Simulation summary

H/Ge(100)-(2×1) (1 ML, one H per dimer atom), surface Ge atom (bonded to 3 Ge, and to Sn of the adsorbate; level with the adsorbate-free surface's top heavy atom) beside the adsorbed product of the step Ge-H* + Sn(NMe2)4 → Ge-Sn(NMe2)3* + HNMe2, adsorbed at an areal density of 0.78/nm² | r2SCAN ΔSCF on r2SCAN+rVV10 geometries (remark: its lab check passed, but had no case like this; a 3p hole stands in for the 3d one; the product may have lower forms) | binding energy E_b of the germanium 3d5/2 level with respect to the vacuum level of the surface without adsorbates (calibrated to one measured line) 33.68 eV | Ge 3d5/2 BE shift from the substrate signal 0.02 eV | Ge 3d5/2 BE shift from the substrate line (initial-state part only) -0.03 eV | ΔBE_final(Ge 3d5/2) vs. substrate peak 0.05 eV